Computed values

r2SCAN meta-GGA run on La4Ga2P (No. 12) finished: intraband plasma frequency = 2.10 eV, square root of the mean-square Fermi velocity = 2.55 ×10⁵ m/s, interconnect figure of merit ρλ = 31.3 ×10⁻¹⁶ Ω m², plasma frequency along the direction where it is lowest = 1.79 eV, largest principal plasma frequency = 2.34 eV, ρ × λ (best axis) = 26.5 ×10⁻¹⁶ Ω m²
r2SCAN meta-GGA run on Ru7B3 (P63mc) finished: intraband plasma frequency = 2.69 eV, square root of the mean-square Fermi velocity = 1.91 ×10⁵ m/s, interconnect figure of merit ρλ = 15.0 ×10⁻¹⁶ Ω m², plasma frequency along the direction where it is lowest = 2.49 eV, largest principal plasma frequency = 3.06 eV, ρ × λ (best axis) = 12.1 ×10⁻¹⁶ Ω m²
r2SCAN meta-GGA run on ZrMoN2 (Pnma) finished: intraband plasma frequency = 2.79 eV, square root of the mean-square Fermi velocity = 3.34 ×10⁵ m/s, interconnect figure of merit ρλ = 23.6 ×10⁻¹⁶ Ω m², plasma frequency along the direction where it is lowest = 2.51 eV, largest principal plasma frequency = 3.18 eV, ρ × λ (best axis) = 19.9 ×10⁻¹⁶ Ω m²
r2SCAN meta-GGA run on TaVMn2 (No. 123) finished: intraband plasma frequency = 4.20 eV, square root of the mean-square Fermi velocity = 5.89 ×10⁵ m/s, interconnect figure of merit ρλ = 17.3 ×10⁻¹⁶ Ω m², plasma frequency along the direction where it is lowest = 4.10 eV, largest principal plasma frequency = 4.25 eV, ρ × λ (best axis) = 17.2 ×10⁻¹⁶ Ω m²
r2SCAN meta-GGA run on Heusler PrAu2In finished: intraband plasma frequency = 5.76 eV, square root of the mean-square Fermi velocity = 8.79 ×10⁵ m/s, interconnect figure of merit ρλ = 13.6 ×10⁻¹⁶ Ω m²
r2SCAN meta-GGA run on Ni9Al2As (No. 123) finished: intraband plasma frequency = 2.14 eV, square root of the mean-square Fermi velocity = 2.04 ×10⁵ m/s, interconnect figure of merit ρλ = 26.3 ×10⁻¹⁶ Ω m², plasma frequency along the direction where it is lowest = 1.34 eV, largest principal plasma frequency = 2.45 eV, ρ × λ (best axis) = 19.4 ×10⁻¹⁶ Ω m²
r2SCAN meta-GGA run on CaYPt2 (No. 38) finished: intraband plasma frequency = 4.26 eV, square root of the mean-square Fermi velocity = 6.05 ×10⁵ m/s, interconnect figure of merit ρλ = 17.5 ×10⁻¹⁶ Ω m², plasma frequency along the direction where it is lowest = 3.36 eV, largest principal plasma frequency = 5.07 eV, ρ × λ (best axis) = 13.0 ×10⁻¹⁶ Ω m²
r2SCAN meta-GGA run on CsPa2O6 (No. 227) finished: intraband plasma frequency = 0.94 eV, square root of the mean-square Fermi velocity = 1.11 ×10⁵ m/s, interconnect figure of merit ρλ = 69.9 ×10⁻¹⁶ Ω m², spin polarization P of the electric current = -97 %